{"compound": "clean (111) facet of Rh", "system": "reaction Ru(EtCp)2 → Ru(EtCp)* + EtCp* (Ru(EtCp)2 = bis(ethylcyclopentadienyl)ruthenium), supercell area of 0.99 nm²", "method": "rev-vdW-DF2//r2SCAN+rVV10", "remark": "not checked against measurements; its electronic state is in doubt; r2SCAN+rVV10's magnetism here may be an artefact", "energy of the adsorbed products relative to the separated reactants, with surface annealing [eV]": -2.96}
{"compound": "bare TiN(100)", "system": "reaction [C4H9S]* + Si2Cl6 → Cl* + [C4H9S]Si(SiCl3)Cl2 at a full inhibitor layer of butanethiol (bound by BuSH → C4H9S* + ½ H2; 5.6 per nm²), less one molecule per cell,, 1.78 nm² cell", "method": "rev-vdW-DF2//r2SCAN+rVV10", "remark": "not checked against measurements; other bonds change too; the reference layer relaxed to a lower form", "reaction energy from the separated reactants to the adsorbed products [eV]": 0.27, "reaction energy from the separated reactants to the separated products [eV]": 0.76}
{"compound": "clean (111) facet of Pt", "system": "reaction Ru(cymene)(chd) → Ru(chd)* + cymene* (Ru(cymene)(chd) = (1,3-cyclohexadiene)(p-cymene)ruthenium), supercell area of 1.07 nm²", "method": "r2SCAN+rVV10", "remark": "not checked against measurements; its electronic state is in doubt", "reaction energy from the separated reactants to the adsorbed products [eV]": -3.70}
{"compound": "clean (110) facet of Mo", "system": "reaction Hf(MeCp)2Me2 → HfC12H13* + H* + CH3* + CH3* (in which further bonds part too; Hf(MeCp)2Me2 = dimethylbis(methylcyclopentadienyl)hafnium), supercell area of 1.12 nm²", "method": "rev-vdW-DF2//r2SCAN+rVV10", "remark": "not checked against measurements; other bonds change too", "reaction energy from the separated reactants to the adsorbed products [eV]": -3.68}
{"compound": "bare Cu(111)", "system": "reaction AlH3(NMe3) → AlH3* + NMe3* (AlH3(NMe3) = trihydrido(trimethylamine)aluminium) at a full inhibitor layer of butanethiol (bound by BuSH → C4H9S* + ½ H2; 6.1 per nm²), 1.48 nm² cell", "method": "rev-vdW-DF2//r2SCAN+rVV10", "remark": "not checked against measurements; includes a rearrangement of the surface; other bonds change too; the inhibitors move aside, over an unknown barrier", "reaction energy from the separated reactants to the adsorbed products [eV]": -0.32}
{"compound": "(NH2 + H)/Si(100)-(2×1) (1 NH2 and 1 H per dimer, all NH2 on the same side of the row)", "system": "reaction N-H* + HfCp(NMe2)3 → N-Hf(NMe2)3* + CpH (HfCp(NMe2)3 = (cyclopentadienyl)tris(dimethylamido)hafnium), supercell area of 1.18 nm²", "method": "r2SCAN+rVV10", "remark": "not checked against measurements", "reaction energy from the separated reactants to the adsorbed products [eV]": -0.20, "reaction energy from the separated reactants to the separated products [eV]": 0.30, "ΔE, separated reactants → separated products, annealed surface [eV]": 0.17, "E_des of the gaseous product [eV]": 0.50}
{"compound": "clean (110) facet of W", "system": "reaction WF6 → WF5* + F* at a full inhibitor layer of acetic acid (bound by AcOH → C2H3O2* + ½ H2; 7.4 per nm²), less one molecule per cell,, supercell area of 1.48 nm²", "method": "r2SCAN+rVV10", "remark": "not checked against measurements; the inhibitors move aside, over an unknown barrier", "reaction energy from the separated reactants to the adsorbed products [eV]": -0.13}
{"compound": "β-Si3N4(0001) with 6.0 Si-H and 6.0 NH per nm²", "system": "reaction Ru(tmm)(CO)3 → Ru(tmm)(CO)2* + CO (Ru(tmm)(CO)3 = tricarbonyl(trimethylenemethane)ruthenium), 1.50 nm² cell", "method": "HSE06-D3(BJ)//r2SCAN+rVV10", "remark": "not checked against measurements", "reaction energy from the separated reactants to the separated products [eV]": 0.97}
{"compound": "(101) face of α-cristobalite (SiO2) bearing 4.9 OCH3 groups per square nanometer", "system": "reaction HfCl4 → HfCl3* + Cl* (opening one of the surface's Si-O bonds), supercell area of 1.63 nm²", "method": "HSE06-D3(BJ)//r2SCAN+rVV10", "remark": "not checked against measurements", "reaction energy from the separated reactants to the adsorbed products [eV]": 0.45}
{"compound": "hydroxyl-covered (-111) face of monoclinic-phase HfO2 with 2.3 singly coordinated and 2.3 bridging OH species per nm²", "system": "reaction O-[C3H9Si]* + Hf(NMe2)4 → O-Hf(NMe2)3* + [C3H9Si]NMe2 (Hf(NMe2)4 = tetrakis(dimethylamido)hafnium) at a full inhibitor layer of (dimethylamino)trimethylsilane (bound by SiMe3(NMe2) + H* → SiC3H9* + C2H7N; 3.1 per nm²), less one molecule per cell,, supercell area of 1.31 nm²", "method": "ωB97M-V//r2SCAN+rVV10", "remark": "not checked against measurements; the reference layer relaxed to a lower form", "reaction energy from the separated reactants to the adsorbed products [eV]": -0.63, "reaction energy from the separated reactants to the separated products [eV]": -2.08}
{"compound": "amorphous Al2O3 with 7.2 OH per nm², carrying the product of O-H* + MoOF4 → O-MoOF3* + HF", "system": "reaction MoOF3* + H2 → MoHF3(OH)*, 1.11 nm² cell", "method": "HSE06-D3(BJ)//r2SCAN+rVV10", "remark": "not checked against measurements; one patch of a glass that a learned potential made; the slab has a lower form", "reaction energy from the separated reactants to the adsorbed products [eV]": 0.88}
{"compound": "bare Co(0001)", "system": "reaction [C4H7O]* + MoO2Cl2 → Cl* + [C4H7O]MoO2Cl* at a full inhibitor layer of butanal (bound by butanal → C4H7O* + ½ H2; 6.1 per nm²), less one molecule per cell,, 1.47 nm² cell", "method": "rev-vdW-DF2//r2SCAN+rVV10", "remark": "not checked against measurements; the reference layer relaxed to a lower form", "reaction energy from the separated reactants to the adsorbed products [eV]": -1.14}
{"compound": "Ru(cymene)(chd)-dosed a-TiO2, 4.1 OH/nm², i.e. O-H* + Ru(cymene)(chd) → O-Ru(cymene)(chd·H)*", "system": "reaction Ru(cymene)(chd·H)* + H2 → Ru(chd·H)(H2)* + cymene (with the co-reactant's H-H bond parted), supercell area of 1.46 nm²", "method": "rev-vdW-DF2//r2SCAN+rVV10", "remark": "not checked against measurements; one patch of a glass that a learned potential made", "reaction energy from the separated reactants to the adsorbed products [eV]": 0.56, "reaction energy from the separated reactants to the separated products [eV]": 1.35, "E_des of the gaseous product [eV]": 0.79}
{"compound": "OH-terminated disordered RuO2 layer on Ru(0001) at 3.8 OH/nm², modelling native ruthenium oxide", "system": "reaction Ru(chd)(CO)3 → Ru(chd)(CO)2* + CO (Ru(chd)(CO)3 = tricarbonyl(1,3-cyclohexadiene)ruthenium), supercell area of 1.57 nm²", "method": "r2SCAN+rVV10", "remark": "not checked against measurements; one patch of a glass that a learned potential made", "ΔE, separated reactants → separated products, annealed surface [eV]": -0.55}
{"compound": "clean (0001) facet of Ru", "system": "reaction Hf(MeCp)2Me2 → C14H19Hf* + H* (by C-H scission; Hf(MeCp)2Me2 = dimethylbis(methylcyclopentadienyl)hafnium), supercell area of 1.57 nm²", "method": "rev-vdW-DF2//r2SCAN+rVV10", "remark": "not checked against measurements", "energy of the adsorbed products relative to the separated reactants, with surface annealing [eV]": -2.66}
{"compound": "amorphous MoO3 with 4.1 OH per nm² (a model of molybdenum's native oxide), carrying the product of O-H* + Mo(NMe2)4 → O-Mo(NMe2)3* + HNMe2", "system": "reaction Mo(NMe2)3* + H2 → MoH(NMe2)2* + HNMe2, supercell area of 1.46 nm²", "method": "rev-vdW-DF2//r2SCAN+rVV10", "remark": "not checked against measurements; a structure isn't fully relaxed; its electronic state is in doubt; one patch of a glass that a learned potential made; the precursor's own reaction is doubtful", "reaction energy from the separated reactants to the separated products [eV]": 0.51, "E_des of the gaseous product [eV]": 0.61}
{"compound": "wurtzite CoO(0001) with 5.7 bridging OH per nm² (a model of native cobalt oxide)", "system": "reaction O-[C6H11]* + MoO2Cl2 → O-MoOCl2(O[C6H11])* at a full inhibitor layer of 3-hexyne (bound by hexyne + H* → C6H11*; 2.8 per nm²), less one molecule per cell,, supercell area of 1.40 nm²", "method": "rev-vdW-DF2//r2SCAN+rVV10", "remark": "not checked against measurements; other bonds change too; this method nearly closes the oxide's gap", "reaction energy from the separated reactants to the adsorbed products [eV]": -1.51}
{"compound": "amorphous WO3 with 4.1 OH per nm² (a model of tungsten's native oxide)", "system": "reaction O-[C5H13O2Si]* + HfCl4 → O-HfCl3* + [C5H13O2Si]Cl at a full inhibitor layer of trimethoxy(propyl)silane (bound by Si(nPr)(OMe)3 + H* → SiC5H13O2* + CH4O; 2.0 per nm²), less one molecule per cell,, 1.46 nm² cell", "method": "r2SCAN+rVV10", "remark": "not checked against measurements; one patch of a glass that a learned potential made; the by-product is still bonded", "ΔE (separated reactants → intermediate with by-product still attached) [eV]": 0.68}
{"compound": "GaN(0001), with OH on three in four of the top Ga atoms and H2O on the rest", "system": "reaction MoCl5 → MoCl5* (in which the surface's O-H bond parts), 1.05 nm² cell", "method": "HSE06-D3(BJ)//r2SCAN+rVV10", "remark": "not checked against measurements; the polar slab has an unscreened field; the slab has a lower form", "reaction energy from the separated reactants to the adsorbed products [eV]": -1.66}
{"compound": "hydroxylated monoclinic ZrO2 (-111) surface, 4.5 bridging OH/nm², with the reaction product of O-H* + MoOF4 → O-MoOF3* + HF", "system": "reaction MoOF3* + H2 → MoHOF2* + HF, supercell area of 1.33 nm²", "method": "optB88-vdW//r2SCAN+rVV10", "remark": "not checked against measurements", "reaction energy from the separated reactants to the adsorbed products [eV]": 1.05, "reaction energy from the separated reactants to the separated products [eV]": 1.48, "E_des of the gaseous product [eV]": 0.43}
{"compound": "Cu2O(100) with 5.6 bridging OH per nm² (a model of copper's native oxide), carrying the product of O-H* + CoCp2 → O-Co(C5H5)* + CpH", "system": "reaction Co(C5H5)* + H2 → CoH(C5H5)* + H* (with that H on an atom that held the fragment), supercell area of 1.43 nm²", "method": "rev-vdW-DF2//r2SCAN+rVV10", "remark": "not checked against measurements; the precursor's own reaction is doubtful", "energy of the adsorbed products relative to the separated reactants, with surface annealing [eV]": -0.87}
{"compound": "hydroxylated wurtzite ZnO(0001) (5.6 bridging OH/nm²)", "system": "reaction [C6H6N]* + MoO2Cl2 → Cl* + [C6H6N]MoO2Cl at a full inhibitor layer of aniline (bound by aniline + OH* → C6H6N* + H2O; 4.9 per nm²), supercell area of 1.44 nm²", "method": "rev-vdW-DF2//r2SCAN+rVV10", "remark": "not checked against measurements; in the adsorbed product the ligand only bridges to the surface; other bonds change too; the polar slab has an unscreened field", "reaction energy from the separated reactants to the adsorbed products [eV]": -0.13}
{"compound": "hydroxylated rutile SnO2(110), with 4.7 terminal OH and 4.7 bridging OH per nm²", "system": "reaction O-H* + HfCp(NMe2)3 → O-Hf(NMe2)3* + CpH (with further changes of bonds; HfCp(NMe2)3 = (cyclopentadienyl)tris(dimethylamido)hafnium), supercell area of 1.29 nm²", "method": "optB88-vdW//r2SCAN+rVV10", "remark": "not checked against measurements; other bonds change too; sensitive to the slab's thickness", "reaction energy from the separated reactants to the separated products [eV]": -1.77}